- initially bare MgO(100), after replacing 2.8 O per nm² by S, 1.41 nm² cell: r2SCAN+rVV10 (remark: from a provisional projection) baseline mean ICOHP per surviving Mg–O back bond, prior to modification, surface Mg that goes on to bond 1 added S -1.36 eV, ⟨ICOHP⟩ of intact Mg–O backbonds, after modification, surface Mg with 1 added S -1.33 eV
- pristine rutile GeO2(110) after substitution of 2 F for each of 0.9 O/nm², lateral cell area of 1.07 nm²: r2SCAN+rVV10 (remark: from a provisional projection; sensitive to the slab's thickness) baseline mean ICOHP per surviving Ge–O back bond, prior to modification, surface Ge that goes on to bond 1 added F -5.55 eV, ⟨ICOHP⟩ of intact Ge–O backbonds, after modification, surface Ge with 1 added F -5.73 eV